Computed values

Task: estimate the DFT (PBEsol) result for a free-standing 2D crystal of GaSBr (+0.5% biaxial strain in its plane).
Answer: CBM depth below vacuum 4.86 eV

Q: What does SCAN give for a free-standing 2D crystal of MnNi2Cl6?
A: The CBM depth below vacuum is 4.74 eV.

Q: What does r2SCAN meta-GGA give for a sheet of InSe?
A: The CBM depth below vacuum is 4.24 eV.

Q: What does DFT (PBEsol) give for a sheet of WSSe (+1.6% biaxial strain in its plane) (remark: doubtful)?
A: The CBM depth below vacuum is 4.23 eV.

Task: estimate the DFT (PBEsol) result for a sheet of TaIrTe4 (remark: doubtful: the k-points may have missed a band edge, or a crossing of bands).
Answer: CBM depth below vacuum 4.23 eV

Q: What does DFT (PBE) give for a sheet of W2SeTe3 (+3% uniaxial strain in its plane, at right angles to a shortest lattice vector, other dimensions held) (remark: doubtful)?
A: The CBM depth below vacuum is 3.68 eV.

Q: What does DFT (PBE) give for a free-standing 2D crystal of TiSn2S4Se2 (remark: doubtful)?
A: The CBM depth below vacuum is 5.79 eV.

Q: What does RPBE give for a free-standing 2D crystal of HgGeTe2 (+1.2% biaxial strain in its plane) (remark: doubtful)?
A: The CBM depth below vacuum is 4.78 eV.

Q: What does revPBE give for a free-standing 2D crystal of Bi2InSb3S9 (remark: doubtful)?
A: The CBM depth below vacuum is 4.73 eV.

Task: estimate the PBEsol+D3(BJ) result for a sheet of Mg2SnSe6O (remark: doubtful).
Answer: CBM depth below vacuum 4.63 eV

Task: estimate the SCAN result for a sheet of PtS2.
Answer: CBM depth below vacuum 4.50 eV

Q: What does HSEsol give for a free-standing 2D crystal of ScSbSe3 (remark: doubtful)?
A: The CBM depth below vacuum is 5.13 eV.

Task: estimate the DFT (PBE) result for a sheet of Pb3GeSSe2Te (+0.75% uniaxial strain along a shortest lattice vector) (remark: doubtful).
Answer: CBM depth below vacuum 3.54 eV

Q: What does PBE+D3 give for a free-standing 2D crystal of Sb2STe2 (+1.5% biaxial strain in its plane) (remark: doubtful: the k-points may have missed a band edge, or a crossing of bands)?
A: The CBM depth below vacuum is 5.51 eV.

Q: What does DFT (PBEsol) give for a free-standing 2D crystal of GeSSe (remark: doubtful)?
A: The CBM depth below vacuum is 5.55 eV.

Q: What does r2SCAN meta-GGA give for a sheet of Pd2TeSeS2 (+2% biaxial strain in its plane) (remark: doubtful)?
A: The CBM depth below vacuum is 4.40 eV.